| crystal | system | method | remark | net growth per cycle (GPC) of Rh at 100 °C [atoms/nm²] |
|---|---|---|---|---|
| thermal ALD of Rh on Rh(100) using CpRh(COD) and O$_{2}$ | doses: 10 Pa for 2 s then 100 Pa for 10 s, with 5 s purges, cod: 1,5-cyclooctadiene | a mean-field microkinetic model on optB88-vdW//rev-vdW-DF2 (worse than guessing on published processes) | this model missed its lab check; the model has no sink for the precursor's carbon, so any that stays limits growth; saturation is unsure, as dense layers rebuild the surface; no growth of Rh, with solid RhO2 favoured; that may be false, as this functional puts deposition too far uphill | 0.00 |